{"formula": "ZrHfO4", "sg": "Pc", "case": "vacancy–tungsten defect pair (V_{Zr}–W_{Hf}), polar orthorhombic phase, Hf and Zr in alternate (001) planes, charge -1, spin 1/2, about C1 symmetry, nucleus: Zr with 7 O at 2.04 to 2.31 Å, 3.22 Å from the atom with the most spin", "xc": "PBEsol on HSE06 geometries", "remark": "this charge is never the stable one", "net spin within the atom's Voronoi cell [electrons]": -0.003}
{"formula": "c-Si", "case": "chromium–indium defect pair (Cr_{i}–In_{Si}), charge +1, spin 2, about Cs symmetry, nucleus: Si with 4 Si at 2.32 to 2.36 Å, 4.84 Å from the atom with the most spin, mean of 2 alike", "xc": "PBEsol on HSE06 geometries", "net spin within the atom's Voronoi cell [electrons]": 0.021}